Task: estimate the GGA-PBEsol result for ilmenite CdSnO3 (space group R-3) (-1.2% biaxial strain in the (10-10) plane).
Answer: energy relative to the unstrained cell 2.383 meV/atom and mean in-plane stress, positive in tension -2.461 GPa

Q: What does GGA-PBEsol give for Cu2ZnGeTe4 (space group I-42m) (under uniaxial strain of -3% in the [110] direction)?
A: The energy relative to the unstrained cell is 5.002 meV/atom and the uniaxial stress, positive in tension is -2.033 GPa.

Q: What does DFT-LDA give for ScIn2AlN4 (space group Cmmm) (-2% uniaxial strain along [001])?
A: The energy relative to the unstrained cell is 5.076 meV/atom and the uniaxial stress, positive in tension is -7.287 GPa.

Q: What does GGA-PBEsol give for CdHg5S4Te2 (space group P3m1) (+3% uniaxial strain along [11-20], other dimensions held)?
A: The energy relative to the unstrained cell is 5.446 meV/atom and the uniaxial stress, positive in tension is 2.016 GPa.

Task: estimate the GGA-PBEsol result for Cu4SnGeS6 (space group Cm) (+1% (100) biaxial strain).
Answer: energy relative to the unstrained cell 1.791 meV/atom and mean in-plane stress, positive in tension 1.520 GPa

Task: estimate the PET-MAD-S 1.6 (machine-learned potential) result for hexagonal WC (space group P-6m2) (+3% biaxial strain in the (11-20) plane).
Answer: energy relative to the unstrained cell 42.88 meV/atom and mean in-plane stress, positive in tension 21.42 GPa

Task: estimate the EAM (force field) result for hcp Ag (strained +2.25% in shear between [11-20] and [0001]).
Answer: energy relative to the unstrained cell 0.806 meV/atom and shear stress 0.677 GPa

Task: estimate the PET-OMat-S (machine-learned potential) result for wurtzite SiGe (space group P6_3mc) (+2.4% (0001) biaxial strain, out-of-plane dimension fixed).
Answer: energy relative to the unstrained cell 14.09 meV/atom and mean in-plane stress, positive in tension 4.057 GPa